Computed values

SmNi2Si2 in I4/mmm, (103) surface / RPBE / RPBE adsorption energy of H: -0.31 eV / RPBE adsorption energy of N: -0.63 eV / RPBE adsorption energy difference E_ads(H) − E_ads(N): 0.32 eV
Os4B5 in #194 / r²SCAN / theoretical density: 15.21 g/cm3 / formation energy with respect to competing phases: 10 meV/atom / cohesive energy per atom: 7.31 eV/atom / total density of states (TDOS) at E_F: 0.18 per eV per atom
CsAs4O6I in #191 / vdW-DF3-opt2 / enthalpy of formation: -1.40 eV/atom
ZnTe, doped with 10^16.3 cm⁻³ Li and 10^20.7 cm⁻³ S, grown at 770 °C with anion share 0.96 / HSE (33% exact exchange) defect energies in mass action / log₁₀ of the free-hole density n_h in cm⁻³: 17.35 / log₁₀ of the charge carried by compensating defects in e per cm³: 12.41 / μ − μ_sat: -0.117 eV
Sc2CuKTe4 in #10 / r²SCAN+rVV10 / average volume per atom: 28.9 Å3/atom
SrOHBr in #12 / r²SCAN / net spin moment: 0.00 μ_B/atom
ordered Sc0.5Al0.5N in #186 / HSE / enthalpy of formation: -1.58 eV/atom
Ge: germanium with 1 O, 2 P and 1 H added, and 2 Ge removed, in charge state +1, structure be936c / our DFT code (PBEsol) / E − E_initial: 0.36 eV
K2PdAs2 in Cmcm / r²SCAN+rVV10 / net spin moment: 0.00 μ_B/atom
GaSb, doped with 10^20.68 cm⁻³ Be, grown at 700 °C with anion share 0.92 / VASP (PBEsol) (remark: in holes, at the solubility limit) / doping limit in cm⁻³ (log10): 20.53
Ti4N5 in #12 / GGA-PBE / enthalpy of formation: -1.49 eV/atom
Be2Y2SiO7 in #4 / r²SCAN / net spin moment: 0.00 μ_B/atom
Sn2Au4K in #140, (100) facet / GGA-PBE / work function Φ: 3.14 eV
Ba2SrO6 in #71 / HSE / calculated smallest direct gap: 3.98 eV
Ni2CeSi2 in #139 / r²SCAN / enthalpy of formation: -0.81 eV/atom
Ca2Sr4Se3Cl6 in #157 / r²SCAN+rVV10 / enthalpy of formation: -2.64 eV/atom
chalcopyrite CdSiP2 / r²SCAN+rVV10 / net spin moment: 0.00 μ_B/atom
10^19 cm⁻³ Be-doped BP from growth at 1100 °C and anion share 0.5 / HSE (25% exact exchange, 33% in cubic BN) defect energies in mass action (remark: in holes, at the solubility limit) / doping limit in cm⁻³ (log10): 18.47
+1.7%-strained InAs / VASP (HSE06, coarse mesh) / radiative coefficient B: 0.427 10⁻¹⁰ cm³/s / log10 of the direct hole Auger coefficient C_p: -26.24 cm⁶/s / energy offset of the lowest satellite valley (X or L): 1.20 eV
AlHf5Ge3 in #193 / r²SCAN / average volume per atom: 18.4 Å3/atom
Al3Pt in #62 / r²SCAN / net spin moment: 0.00 μ_B/atom
CuAlO2 grown in a hydrogen ambient (10^−4 bar, 1100 °C, anion share 0.6, Cu share 1) with Mg at a doping level of 10^20.66 cm⁻³ and given a post-growth anneal at 775 °C / our DFT code (r²SCAN) (remark: hydrogen from H2 or its compound with the anion, whichever gives it the lower chemical potential) / log₁₀ of the free-hole density n_h in cm⁻³: 19.44 / acceptor level above the valence band maximum: 0.541 eV / log₁₀ of the charge carried by compensating defects in e per cm³: 13.76 / μ − μ_sat: -0.696 eV
ScDyS3 in #62 / r²SCAN / theoretical density: 4.76 g/cm3 / formation energy with respect to competing phases: 3 meV/atom
Si: silicon with 1 Cu and 2 H added, and 1 Si removed, in charge state −1, structure 2839a0 / our DFT code (PBEsol) / E − E_initial: 0.02 eV